Calculated properties

formula; space group; case; functional; remark; result
Ni3In; Pm-3m; (111) surface; DFT-r2SCAN; on (111), next to Ni; "energy barrier for N2 dissociation from the molecularly adsorbed state (r²SCAN) 2.69 eV; N2 dissociation barrier starting from the gas-phase molecule at the r2SCAN level 2.34 eV; final-state energy for N2 dissociation onto adjacent sites (r2SCAN) 0.61 eV; transition-state (TS) energy for N2 splitting at the r2SCAN level 2.344 eV"
Ba2PtCu; #194; (0001)-oriented surface; DFT-r2SCAN; on (0001), next to Ba, Cu and Pt; "energy barrier for N2 dissociation from the molecularly adsorbed state (r²SCAN) 2.37 eV; N2 dissociation barrier starting from the gas-phase molecule at the r2SCAN level 2.08 eV; final-state energy for N2 dissociation onto adjacent sites (r2SCAN) 1.66 eV; transition-state (TS) energy for N2 splitting at the r2SCAN level 2.079 eV"
Y4BSe3; #65; (2 0 1)-oriented surface; DFT-r2SCAN; on (201), next to B and Y; "energy barrier for N2 dissociation from the molecularly adsorbed state (r²SCAN) 0.11 eV; final-state energy for N2 dissociation onto adjacent sites (r2SCAN) -3.91 eV"
Ca2Mg2Zn15; #166; (0001)-oriented surface; DFT-r2SCAN; on the CaZn6 side of (0001), next to Ca and Zn; "energy barrier for N2 dissociation from the molecularly adsorbed state (r²SCAN) 1.94 eV; N2 dissociation barrier starting from the gas-phase molecule at the r2SCAN level 1.69 eV; transition-state (TS) energy for N2 splitting at the r2SCAN level 1.694 eV"
Ti5Al11; #99; (1 1 4)-oriented surface; DFT-r2SCAN; on the second side of (114), next to Al and Ti; "energy barrier for N2 dissociation from the molecularly adsorbed state (r²SCAN) 0.39 eV; final-state energy for N2 dissociation onto adjacent sites (r2SCAN) -3.81 eV; transition-state (TS) energy for N2 splitting at the r2SCAN level -1.230 eV"
Fe5Co3; #229; (1 1 0)-oriented surface; DFT-r2SCAN; on the Fe3Co side of (110), next to Co and Fe; "energy barrier for N2 dissociation from the molecularly adsorbed state (r²SCAN) 1.67 eV; N2 dissociation barrier starting from the gas-phase molecule at the r2SCAN level 1.01 eV; final-state energy for N2 dissociation onto adjacent sites (r2SCAN) 0.18 eV; transition-state (TS) energy for N2 splitting at the r2SCAN level 1.006 eV"
Nb3Tc; #123; (1 1 0)-oriented surface; DFT-r2SCAN; on (110), next to Nb; "energy barrier for N2 dissociation from the molecularly adsorbed state (r²SCAN) 0.93 eV; final-state energy for N2 dissociation onto adjacent sites (r2SCAN) -2.90 eV; transition-state (TS) energy for N2 splitting at the r2SCAN level -2.414 eV"
chromium gallium carbide; #194; (10-10)-oriented surface; DFT-r2SCAN; on (10−10), next to Cr and Ga; "energy barrier for N2 dissociation from the molecularly adsorbed state (r²SCAN) 2.05 eV; N2 dissociation barrier starting from the gas-phase molecule at the r2SCAN level 1.26 eV; final-state energy for N2 dissociation onto adjacent sites (r2SCAN) -1.00 eV; transition-state (TS) energy for N2 splitting at the r2SCAN level 1.264 eV"
Ti4VGe3; P-31m; (0001) surface; DFT-r2SCAN; on (0001), next to Ti; energy barrier for N2 dissociation from the molecularly adsorbed state (r²SCAN) 0.65 eV
Th2CoC; #63; (0 1 0)-oriented surface; DFT-r2SCAN; on the Th side of (010), nearest to Co and Th; energy barrier for N2 dissociation from the molecularly adsorbed state (r²SCAN) 0.71 eV
Ta3B2; #127; (2 0 1)-oriented surface; DFT-r2SCAN; on (201), next to B and Ta; "energy barrier for N2 dissociation from the molecularly adsorbed state (r²SCAN) 0.42 eV; final-state energy for N2 dissociation onto adjacent sites (r2SCAN) -3.25 eV; transition-state (TS) energy for N2 splitting at the r2SCAN level -1.113 eV"
Ca3Pt4ZnAl6; Immm; (010) surface; DFT-r2SCAN; on the Ca3Zn side of (010), next to Al and Ca; energy barrier for N2 dissociation from the molecularly adsorbed state (r²SCAN) 1.30 eV
Ru3Os2ZnSi4; #123; (0 0 1)-oriented surface; DFT-r2SCAN; on the Os side of (001), next to Os; "energy barrier for N2 dissociation from the molecularly adsorbed state (r²SCAN) 0.98 eV; final-state energy for N2 dissociation onto adjacent sites (r2SCAN) -1.05 eV; transition-state (TS) energy for N2 splitting at the r2SCAN level -0.258 eV"
CaCu4Ga2; #136; (3 1 0)-oriented surface; DFT-r2SCAN; on (310), next to Ca, Cu and Ga; "energy barrier for N2 dissociation from the molecularly adsorbed state (r²SCAN) 1.53 eV; N2 dissociation barrier starting from the gas-phase molecule at the r2SCAN level 1.16 eV; final-state energy for N2 dissociation onto adjacent sites (r2SCAN) -0.27 eV; transition-state (TS) energy for N2 splitting at the r2SCAN level 1.162 eV"
Nb5Os; #65; (0 0 1)-oriented surface; DFT-r2SCAN; on the Nb side of (001), next to Nb; "energy barrier for N2 dissociation from the molecularly adsorbed state (r²SCAN) 1.03 eV; final-state energy for N2 dissociation onto adjacent sites (r2SCAN) -4.62 eV; transition-state (TS) energy for N2 splitting at the r2SCAN level -1.701 eV"
Nb7Rh; #166; (11-20)-oriented surface; DFT-r2SCAN; on the Nb3Rh side of (11−20), next to Nb; "energy barrier for N2 dissociation from the molecularly adsorbed state (r²SCAN) 0.71 eV; transition-state (TS) energy for N2 splitting at the r2SCAN level -2.328 eV; final-state energy for N2 dissociation onto adjacent sites (r2SCAN) -4.39 eV"
BaAu5; #191; (20-21)-oriented surface; DFT-r2SCAN; on (20−21), next to Au and Ba; "energy barrier for N2 dissociation from the molecularly adsorbed state (r²SCAN) 5.05 eV; N2 dissociation barrier starting from the gas-phase molecule at the r2SCAN level 4.87 eV; final-state energy for N2 dissociation onto adjacent sites (r2SCAN) 3.77 eV; transition-state (TS) energy for N2 splitting at the r2SCAN level 4.869 eV"
Nd5GaSe4; #87; (1 3 0)-oriented surface; DFT-r2SCAN; on (130), next to Ga and Nd; "energy barrier for N2 dissociation from the molecularly adsorbed state (r²SCAN) 1.43 eV; N2 dissociation barrier starting from the gas-phase molecule at the r2SCAN level 1.04 eV; final-state energy for N2 dissociation onto adjacent sites (r2SCAN) -0.27 eV; transition-state (TS) energy for N2 splitting at the r2SCAN level 1.043 eV"
Zr2PdGa3; Cm; (001) surface; DFT-r2SCAN; on the second side of (001), next to Ga, Pd and Zr; "energy barrier for N2 dissociation from the molecularly adsorbed state (r²SCAN) 1.13 eV; N2 dissociation barrier starting from the gas-phase molecule at the r2SCAN level 0.36 eV; final-state energy for N2 dissociation onto adjacent sites (r2SCAN) -0.96 eV; transition-state (TS) energy for N2 splitting at the r2SCAN level 0.359 eV"
Ba3Zn3Ga2; #63; (0 1 0)-oriented surface; DFT-r2SCAN; on (010), next to Ba and Zn; "energy barrier for N2 dissociation from the molecularly adsorbed state (r²SCAN) 1.55 eV; N2 dissociation barrier starting from the gas-phase molecule at the r2SCAN level 0.63 eV; final-state energy for N2 dissociation onto adjacent sites (r2SCAN) -1.38 eV; transition-state (TS) energy for N2 splitting at the r2SCAN level 0.63 eV"
Hf3O; R-3c; (11-23) surface; DFT-r2SCAN; on (11−23), next to Hf; "energy barrier for N2 dissociation from the molecularly adsorbed state (r²SCAN) 0.34 eV; final-state energy for N2 dissociation onto adjacent sites (r2SCAN) -7.92 eV; transition-state (TS) energy for N2 splitting at the r2SCAN level -3.613 eV"
EuRhIn; #62; (1 0 1)-oriented surface; DFT-r2SCAN; on (101), next to Eu, In and Rh; "energy barrier for N2 dissociation from the molecularly adsorbed state (r²SCAN) 2.24 eV; N2 dissociation barrier starting from the gas-phase molecule at the r2SCAN level 1.17 eV; final-state energy for N2 dissociation onto adjacent sites (r2SCAN) 0.46 eV; transition-state (TS) energy for N2 splitting at the r2SCAN level 1.168 eV"
LaCoIn4; Cmcm; (112) surface; DFT-r2SCAN; on (112), next to Co, In and La; "energy barrier for N2 dissociation from the molecularly adsorbed state (r²SCAN) 1.97 eV; N2 dissociation barrier starting from the gas-phase molecule at the r2SCAN level 0.80 eV; transition-state (TS) energy for N2 splitting at the r2SCAN level 0.784 eV"
Nb6PdGa; Pm-3; (111) surface; DFT-r2SCAN; on (111), next to Nb; "energy barrier for N2 dissociation from the molecularly adsorbed state (r²SCAN) 0.34 eV; final-state energy for N2 dissociation onto adjacent sites (r2SCAN) -4.30 eV; transition-state (TS) energy for N2 splitting at the r2SCAN level -1.970 eV"